DFT results

[r²SCAN+rVV10] Cd3PCl3 [Pm-3m]: density = 4.95 g/cm³, energy above competing phases = 58 meV/atom, cohesive energy = 2.56 eV/atom [expt.: Cd3PCl3 (trigonal, P-3): density = 4.4 g/cm³ (powder, measured density)]
[r²SCAN+rVV10] La2NiPtO6 [P21/c]: density = 8.47 g/cm³, energy above competing phases = -16 meV/atom, cohesive energy = 6.10 eV/atom